Computed values

Task: estimate the DFT (PBEsol) result for the band of the Si-O stretch of OH bonded to Si (mixed with the motion of the slab's own bonds; the lower in wavenumber of 2 such; one mode per cell) at the reacting site before the step O-H* + O-MoOCl3* → (O)2MoOCl2* + HCl (earlier: MoOCl4 binds at O-H and loses Cl as HCl) on amorphous SiO2 surface carrying 4.1 × 10¹⁴ OH/cm² (1.5 nm² cell) (remark: not checked against measurements; one small patch, and a learned potential made the glass; rough, from few k-points).
Answer: absolute IR intensity A per cell (E ∥ surface, both directions summed) 310 km/mol